DFT results

When LiSr3SbO6 (space group R-3c, No. 167) is calculated with DFT (r2SCAN), the m*_DOS (electrons) is 0.43 m₀, the effective DOS N_c (T = 300 K) is 7e+18 cm^-3, the E_CB2 − E_CB1 is 1.42 eV, the effective mass (holes) is 2.7 m₀, the valence-band density-of-states effective mass is 5.5 m₀ and the 300 K effective density of valence-band states N_V is 3.3e+20 cm^-3.
When Rb2Sn(OH)6 (space group R-3) is calculated with DFT (r2SCAN), the m*_DOS (electrons) is 0.43 m₀, the effective DOS N_c (T = 300 K) is 7e+18 cm^-3, the E_CB2 − E_CB1 is 3.43 eV, the effective mass (holes) is 10 m₀, the valence-band density-of-states effective mass is 21 m₀ and the 300 K effective density of valence-band states N_V is 2.4e+21 cm^-3.
When TlInCl2 (space group Amm2, No. 38) is calculated with r²SCAN+rVV10, the m*_DOS (electrons) is 0.71 m₀, the effective DOS N_c (T = 300 K) is 1.5e+19 cm^-3, the E_CB2 − E_CB1 is 0.96 eV, the effective mass (holes) is 0.45 m₀, the valence-band density-of-states effective mass is 0.95 m₀ and the 300 K effective density of valence-band states N_V is 2.3e+19 cm^-3.
We ran DFT (r2SCAN) on SrBeNpN3 (space group P21/m, No. 11) and found that its m*_DOS (electrons) is 2.0 m₀, its effective DOS N_c (T = 300 K) is 7.2e+19 cm^-3, its ΔE to next CB (same spin) is 0.26 eV, its effective mass (holes) is 44 m₀, its valence-band density-of-states effective mass is 32 m₀ and its 300 K effective density of valence-band states N_V is 4.6e+21 cm^-3.
When Pb7V4O8F18 (space group P21/c, No. 14) is calculated with DFT (r2SCAN), the m*_DOS (electrons) is 8.4 m₀, the effective DOS N_c (T = 300 K) is 6.1e+20 cm^-3, the E_CB2 − E_CB1 is 0.00 eV, the effective mass (holes) is 5.2 m₀, the valence-band density-of-states effective mass is 9.1 m₀ and the 300 K effective density of valence-band states N_V is 6.9e+20 cm^-3.
We ran DFT (r2SCAN) on Ba3SrIrO6 (space group R-3c, No. 167) and found that its m*_DOS (electrons) is 4.4 m₀, its effective DOS N_c (T = 300 K) is 2.3e+20 cm^-3, its ΔE to next CB (same spin) is 0.00 eV, its spin splitting between the conduction band edges is 2.07 eV, its effective mass (holes) is 2.8 m₀ and its valence-band density-of-states effective mass is 2.4 m₀.
When LaAlSe2 (space group Pm) is calculated with DFT (r2SCAN), the m*_DOS (electrons) is 0.77 m₀, the effective DOS N_c (T = 300 K) is 1.7e+19 cm^-3, the E_CB2 − E_CB1 is 0.79 eV, the effective mass (holes) is 0.30 m₀, the valence-band density-of-states effective mass is 0.64 m₀ and the 300 K effective density of valence-band states N_V is 1.3e+19 cm^-3.
When Gd2Cl3 (space group C2/m, No. 12) is calculated with r²SCAN+rVV10, the m*_DOS (electrons) is 7.3 m₀, the effective DOS N_c (T = 300 K) is 5e+20 cm^-3, the ΔE to next CB (same spin) is 0.21 eV, the effective mass (holes) is 4.3 m₀, the valence-band density-of-states effective mass is 6.5 m₀ and the 300 K effective density of valence-band states N_V is 4.1e+20 cm^-3.
We ran r²SCAN+rVV10 on C8H20N2NiO6 (space group P21/c, No. 14) and found that its m*_DOS (electrons) is 14 m₀, its effective DOS N_c (T = 300 K) is 1.3e+21 cm^-3, its ΔE to next CB (same spin) is 0.00 eV, its spin splitting between the conduction band edges is 1.16 eV, its effective mass (holes) is 8.9 m₀ and its valence-band density-of-states effective mass is 5.7 m₀.
We ran r²SCAN+U on Na2CaMnAl2(PO4)2(OH)2F4 (space group P-1) and found that its m*_DOS (electrons) is 0.51 m₀, its effective DOS N_c (T = 300 K) is 9e+18 cm^-3, its ΔE to next CB (same spin) is 0.25 eV, its effective mass (holes) is 34 m₀, its valence-band density-of-states effective mass is 12 m₀ and its 300 K effective density of valence-band states N_V is 1e+21 cm^-3.
We ran DFT (r2SCAN) on LaSeF (space group P-6m2, No. 187) and found that its m*_DOS (electrons) is 0.41 m₀, its effective DOS N_c (T = 300 K) is 6.6e+18 cm^-3, its E_CB2 − E_CB1 is 1.54 eV, its effective mass (holes) is 1.2 m₀, its valence-band density-of-states effective mass is 1.9 m₀ and its 300 K effective density of valence-band states N_V is 6.6e+19 cm^-3.
We ran r²SCAN+U on MnPd3O6 (space group Cmmm, No. 65) and found that its m*_DOS (electrons) is 1.5 m₀, its effective DOS N_c (T = 300 K) is 4.6e+19 cm^-3, its ΔE to next CB (same spin) is 0.11 eV, its effective mass (holes) is 2.4 m₀, its valence-band density-of-states effective mass is 4.1 m₀ and its 300 K effective density of valence-band states N_V is 2.1e+20 cm^-3.
We ran r²SCAN+rVV10 on Cs2Pb2UTe6 (space group C2/m, No. 12) and found that its m*_DOS (electrons) is 26 m₀, its effective DOS N_c (T = 300 K) is 3.4e+21 cm^-3, its E_CB2 − E_CB1 is 0.18 eV, its effective mass (holes) is 1.3 m₀, its valence-band density-of-states effective mass is 2.2 m₀ and its 300 K effective density of valence-band states N_V is 8e+19 cm^-3.
We ran DFT (r2SCAN) on LiYMgCl6 (space group P-31c) and found that its m*_DOS (electrons) is 9.4 m₀, its effective DOS N_c (T = 300 K) is 7.3e+20 cm^-3, its E_CB2 − E_CB1 is 0.00 eV, its effective mass (holes) is 2.1 m₀, its valence-band density-of-states effective mass is 3.5 m₀ and its 300 K effective density of valence-band states N_V is 1.6e+20 cm^-3.
We ran DFT (r2SCAN) on CuNpSe2 (space group P21/c) and found that its m*_DOS (electrons) is 0.29 m₀, its effective DOS N_c (T = 300 K) is 3.8e+18 cm^-3, its ΔE to next CB (same spin) is 0.50 eV, its spin splitting between the conduction band edges is 0.28 eV, its effective mass (holes) is 1.5 m₀ and its valence-band density-of-states effective mass is 1.8 m₀.
We ran r²SCAN+rVV10 on C2I2F4 (space group P21/c) and found that its m*_DOS (electrons) is 2.9 m₀, its effective DOS N_c (T = 300 K) is 1.3e+20 cm^-3, its E_CB2 − E_CB1 is 0.45 eV, its effective mass (holes) is 3.5 m₀, its valence-band density-of-states effective mass is 8.5 m₀ and its 300 K effective density of valence-band states N_V is 6.2e+20 cm^-3.
We ran DFT (r2SCAN) on Ge2N3H (space group Cmc21, No. 36) and found that its m*_DOS (electrons) is 0.31 m₀, its effective DOS N_c (T = 300 K) is 4.3e+18 cm^-3, its E_CB2 − E_CB1 is 1.81 eV, its effective mass (holes) is 1.8 m₀, its valence-band density-of-states effective mass is 2.4 m₀ and its 300 K effective density of valence-band states N_V is 9.4e+19 cm^-3.
When Ta3PoI7 (space group P3m1) is calculated with r²SCAN+rVV10, the m*_DOS (electrons) is 1.2 m₀, the effective DOS N_c (T = 300 K) is 3.4e+19 cm^-3, the E_CB2 − E_CB1 is 1.09 eV, the effective mass (holes) is 4.2 m₀, the valence-band density-of-states effective mass is 6.8 m₀ and the 300 K effective density of valence-band states N_V is 4.4e+20 cm^-3.
We ran r²SCAN+rVV10 on LaBr2F (space group P63/mmc, No. 194) and found that its m*_DOS (electrons) is 32 m₀, its effective DOS N_c (T = 300 K) is 4.6e+21 cm^-3, its E_CB2 − E_CB1 is 0.00 eV, its effective mass (holes) is 1.1 m₀, its valence-band density-of-states effective mass is 1.5 m₀ and its 300 K effective density of valence-band states N_V is 4.6e+19 cm^-3.
When Sr2CaSb2 (space group P-3m1, No. 164) is calculated with r²SCAN+rVV10, the m*_DOS (electrons) is 0.66 m₀, the effective DOS N_c (T = 300 K) is 1.4e+19 cm^-3, the E_CB2 − E_CB1 is 1.04 eV, the effective mass (holes) is 0.36 m₀, the valence-band density-of-states effective mass is 0.57 m₀ and the 300 K effective density of valence-band states N_V is 1.1e+19 cm^-3.
We ran r²SCAN+rVV10 on KAuNpTe3 (space group Cmcm, No. 63) and found that its m*_DOS (electrons) is 4.2 m₀, its effective DOS N_c (T = 300 K) is 2.1e+20 cm^-3, its ΔE to next CB (same spin) is 0.01 eV, its effective mass (holes) is 1.2 m₀, its valence-band density-of-states effective mass is 2.5 m₀ and its 300 K effective density of valence-band states N_V is 1e+20 cm^-3.
When CsAsCl6 (space group C2/c) is calculated with r²SCAN+rVV10, the m*_DOS (electrons) is 1.8 m₀, the effective DOS N_c (T = 300 K) is 5.8e+19 cm^-3, the E_CB2 − E_CB1 is 0.00 eV, the effective mass (holes) is 4.0 m₀, the valence-band density-of-states effective mass is 4.0 m₀ and the 300 K effective density of valence-band states N_V is 2e+20 cm^-3.
We ran r²SCAN+rVV10 on K3USb2Se6 (space group C2/m) and found that its m*_DOS (electrons) is 1.2 m₀, its effective DOS N_c (T = 300 K) is 3.5e+19 cm^-3, its ΔE to next CB (same spin) is 0.33 eV, its effective mass (holes) is 48 m₀, its valence-band density-of-states effective mass is 14 m₀ and its 300 K effective density of valence-band states N_V is 1.3e+21 cm^-3.
When YBO3 (space group P-1) is calculated with DFT (r2SCAN), the m*_DOS (electrons) is 4.7 m₀, the effective DOS N_c (T = 300 K) is 2.5e+20 cm^-3, the E_CB2 − E_CB1 is 0.18 eV, the effective mass (holes) is 2.5 m₀, the valence-band density-of-states effective mass is 3.3 m₀ and the 300 K effective density of valence-band states N_V is 1.5e+20 cm^-3.
When CuFeTeO6 (space group P42nm, No. 102) is calculated with r²SCAN+U, the m*_DOS (electrons) is 0.81 m₀, the effective DOS N_c (T = 300 K) is 1.8e+19 cm^-3, the ΔE to next CB (same spin) is 0.00 eV, the spin splitting between the conduction band edges is 1.64 eV, the effective mass (holes) is 2.2 m₀ and the valence-band density-of-states effective mass is 2.3 m₀.
When CsZnInCl4 (space group P21/m, No. 11) is calculated with r²SCAN+rVV10, the m*_DOS (electrons) is 1.9 m₀, the effective DOS N_c (T = 300 K) is 6.4e+19 cm^-3, the E_CB2 − E_CB1 is 0.48 eV, the effective mass (holes) is 1.6 m₀, the valence-band density-of-states effective mass is 5.2 m₀ and the 300 K effective density of valence-band states N_V is 2.9e+20 cm^-3.
We ran DFT (r2SCAN) on Sr2AuN (space group R-3m, No. 166) and found that its m*_DOS (electrons) is 0.69 m₀, its effective DOS N_c (T = 300 K) is 1.4e+19 cm^-3, its E_CB2 − E_CB1 is 1.41 eV, its effective mass (holes) is 10 m₀, its valence-band density-of-states effective mass is 24 m₀ and its 300 K effective density of valence-band states N_V is 3e+21 cm^-3.
We ran r²SCAN+rVV10 on CsRbPdS2 (space group Imm2) and found that its m*_DOS (electrons) is 4.1 m₀, its effective DOS N_c (T = 300 K) is 2.1e+20 cm^-3, its E_CB2 − E_CB1 is 2.14 eV, its effective mass (holes) is 1.4 m₀, its valence-band density-of-states effective mass is 1.5 m₀ and its 300 K effective density of valence-band states N_V is 4.5e+19 cm^-3.
We ran DFT (r2SCAN) on Na3MgHP2O8 (space group P-1, No. 2) and found that its m*_DOS (electrons) is 0.49 m₀, its effective DOS N_c (T = 300 K) is 8.6e+18 cm^-3, its E_CB2 − E_CB1 is 3.09 eV, its effective mass (holes) is 3.1 m₀, its valence-band density-of-states effective mass is 5.2 m₀ and its 300 K effective density of valence-band states N_V is 3e+20 cm^-3.
When Cs2LiPdF6 (space group C2/m, No. 12) is calculated with DFT (r2SCAN), the m*_DOS (electrons) is 13 m₀, the effective DOS N_c (T = 300 K) is 1.2e+21 cm^-3, the ΔE to next CB (same spin) is 4.50 eV, the spin splitting between the conduction band edges is 0.52 eV, the effective mass (holes) is 36 m₀ and the valence-band density-of-states effective mass is 13 m₀.
When RaBeH4 (space group Ama2, No. 40) is calculated with DFT (r2SCAN), the m*_DOS (electrons) is 0.92 m₀, the effective DOS N_c (T = 300 K) is 2.2e+19 cm^-3, the E_CB2 − E_CB1 is 0.88 eV, the effective mass (holes) is 2.0 m₀, the valence-band density-of-states effective mass is 3.4 m₀ and the 300 K effective density of valence-band states N_V is 1.6e+20 cm^-3.
We ran DFT (r2SCAN) on BaAg3F6 (space group Cmmm) and found that its m*_DOS (electrons) is 19 m₀, its effective DOS N_c (T = 300 K) is 2.1e+21 cm^-3, its ΔE to next CB (same spin) is 1.56 eV, its effective mass (holes) is 5.7 m₀, its valence-band density-of-states effective mass is 8.6 m₀ and its 300 K effective density of valence-band states N_V is 6.3e+20 cm^-3.